According to DFT-PBE, nickel palladium antimonide (Ni2PdSb4) in C2/m (remark: doubtful: it includes the strain energy of another functional's geometry) has an E_f of -0.19 eV/atom.

According to DFT-PBEsol, a (1 0 0) slab of GaPO4 (gallium phosphate) in I-4 (d_slab = 9.9 Å) has an electron affinity χ of 5.27 eV.

At the WC level, a (1 1 0) slab of CsCl-type LiHg (d_slab = 4.6 Å) (remark: doubtful: it includes the strain energy of another functional's geometry) shows a surface formation energy of 0.64 J m⁻².

According to DFT-PBE, a (110) thin film of SrS (strontium sulfide) (≈8 Å thick, Sr → Sn substitution at the outermost Sr sites) has a valence band maximum below the vacuum level of 5.18 eV.